crystal & symmetry & system & method & result \\
\hline
monoclinic IrRhPt10 & C2/m, No. 12 & +4.5% biaxial strain in the (001) plane & DFT-PBEsol & lowest optical phonon at the zone centre (negative if imaginary) 68.28 cm⁻¹ \\
K2AgSb & Cmcm & -0.75% uniaxial strain along [100] & DFT-r2SCAN & lowest optical phonon at the zone centre (negative if imaginary) 55.77 cm⁻¹; mean electronic relative permittivity 6.492; long-wavelength refractive index (mean over directions) 2.548 \\
orthorhombic AgNCO & Cmcm, No. 63 & - & rVV10 & lowest optical phonon at the zone centre (negative if imaginary) 24.58 cm⁻¹ \\
BaSrCuO2Se & I4/mmm & +1% biaxial strain in the (001) plane & DFT-PBEsol & lowest optical phonon at the zone centre (negative if imaginary) 82.14 cm⁻¹ \\
rhombohedral YGaH6 & R-3m, No. 166 & -1% biaxial strain in the (0001) plane & DFT-HSE06 & lowest optical phonon at the zone centre (negative if imaginary) -455.9 cm⁻¹ \\
rhombohedral ZrS2 & R-3m, No. 166 & +0.5% biaxial strain in the (0001) plane & r2SCAN+D3(BJ) & lowest optical phonon at the zone centre (negative if imaginary) 20.76 cm⁻¹ \\
Bi2O2Te & I4/mmm & -1.6% biaxial strain in the (110) plane & DFT-r2SCAN & lowest optical phonon at the zone centre (negative if imaginary) 26.50 cm⁻¹ \\
hexagonal SrPt2Ag3 & P6/mmm, No. 191 & - & SevenNet-l3i5 (machine-learned potential) & lowest optical phonon at the zone centre (negative if imaginary) 31.45 cm⁻¹ \\
Rh3Ir & Pm-3m & -3% uniaxial strain along [001] & DFT-r2SCAN & lowest optical phonon at the zone centre (negative if imaginary) 147.7 cm⁻¹ \\
monoclinic Zn2P2O7 & C2/c, No. 15 & - & DFT-PBEsol & lowest optical phonon at the zone centre (negative if imaginary) 86.70 cm⁻¹; mean electronic relative permittivity 3.155; long-wavelength refractive index (mean over directions) 1.776 \\
YCuMnGe2 & I-4m2 & +1.5% uniaxial strain along [110] & DFT-HSE06 & lowest optical phonon at the zone centre (negative if imaginary) 85.69 cm⁻¹ \\
rhombohedral ordered CdS0.8Te0.2 & R3m, No. 160 & - & PET-MAD-S 1.6 (machine-learned potential) & lowest optical phonon at the zone centre (negative if imaginary) 25.00 cm⁻¹; mean lattice thermal conductivity at 300 K 4.572 W/(m K); lattice thermal conductivity across the c axis at 300 K 5.220 W/(m K); lattice thermal conductivity along the c axis at 300 K 3.277 W/(m K); mean lattice thermal conductivity at 300 K with a single isotope of each element 4.705 W/(m K) \\
Al5As4Sb & R3m & - & DFT-r2SCAN & lowest optical phonon at the zone centre (negative if imaginary) 47.31 cm⁻¹ \\
Mg3CdTeS3 & R3m & +0.5% uniaxial strain along [11-20] & DFT-PBEsol & lowest optical phonon at the zone centre (negative if imaginary) 59.84 cm⁻¹; mean electronic relative permittivity 5.115; long-wavelength refractive index (mean over directions) 2.262 \\
monoclinic Li2CdGeS3Se & Cm, No. 8 & - & DFT-HSE06 & lowest optical phonon at the zone centre (negative if imaginary) 71.46 cm⁻¹ \\
MgCdSnS3 & P3m1 & - & PET-OMat-S (machine-learned potential) & lowest optical phonon at the zone centre (negative if imaginary) 59.50 cm⁻¹ \\
HgZnSn2Sb4 & I-4 & +1.5% shear strain between [110] and [001] & DFT-r2SCAN & lowest optical phonon at the zone centre (negative if imaginary) 33.24 cm⁻¹ \\
tetragonal Fe2Al & I4/mcm, No. 140 & - & DFT-r2SCAN & lowest optical phonon at the zone centre (negative if imaginary) -26.98 cm⁻¹ \\
rutile MoO2 & P42/mnm & - & DFT-HSE06 & lowest optical phonon at the zone centre (negative if imaginary) 171.9 cm⁻¹ \\
3C-BaRuO3 & - & - & DFT (LDA) & lowest optical phonon at the zone centre (negative if imaginary) 148.1 cm⁻¹ \\
rhombohedral ordered ZrS1.75Te0.25 & R3m, No. 160 & - & DFT-HSE06 & lowest optical phonon at the zone centre (negative if imaginary) 56.84 cm⁻¹ \\
trigonal HgB2C8N8 & P-3m1, No. 164 & +3% biaxial strain in the (0001) plane & rVV10 & lowest optical phonon at the zone centre (negative if imaginary) 48.00 cm⁻¹ \\
BaZrF6 & Cmme & - & DFT-PBEsol & lowest optical phonon at the zone centre (negative if imaginary) 29.27 cm⁻¹; mean electronic relative permittivity 2.604; long-wavelength refractive index (mean over directions) 1.614 \\
tetragonal KAuSe2 & P4/mbm, No. 127 & -3% biaxial strain in the (100) plane & DFT-PBEsol & lowest optical phonon at the zone centre (negative if imaginary) 22.50 cm⁻¹ \\
rhombohedral Cs3TlF4 & R3m, No. 160 & +2% biaxial strain in the (0001) plane, other dimensions held & DFT-PBEsol & lowest optical phonon at the zone centre (negative if imaginary) 36.18 cm⁻¹ \\
tetragonal TaTiNb4Si4 & P4/m, No. 83 & +1% biaxial strain in the (001) plane & DFT-PBEsol & lowest optical phonon at the zone centre (negative if imaginary) 111.3 cm⁻¹ \\
tetragonal BSi2P & I-42d, No. 122 & at 8 GPa & PBEsol+D3 & lowest optical phonon at the zone centre (negative if imaginary) 180.7 cm⁻¹ \\
rhombohedral Sc2ZnTiO6 & R-3, No. 148 & - & r2SCAN+D3(BJ)-ATM & lowest optical phonon at the zone centre (negative if imaginary) 128.6 cm⁻¹; mean electronic relative permittivity 4.925; long-wavelength refractive index (mean over directions) 2.219; birefringence (extraordinary less ordinary index) 0.031 \\
orthorhombic Ta2NbIr & Ama2, No. 40 & - & PET-OMAD-S (machine-learned potential) & lowest optical phonon at the zone centre (negative if imaginary) 99.36 cm⁻¹ \\
rhombohedral ZrSn2S6 & R-3, No. 148 & on the lattice of ZrSn2Se6 & r2SCAN+D3(BJ) & lowest optical phonon at the zone centre (negative if imaginary) -28.45 cm⁻¹ \\
Ni2Ge & P63/mmc & - & DFT-HSE06 & lowest optical phonon at the zone centre (negative if imaginary) 96.11 cm⁻¹ \\
monoclinic ordered SrHg2Al0.5In0.5Si & C2, No. 5 & - & PET-MAD-S 1.6 (machine-learned potential) & lowest optical phonon at the zone centre (negative if imaginary) 21.18 cm⁻¹ \\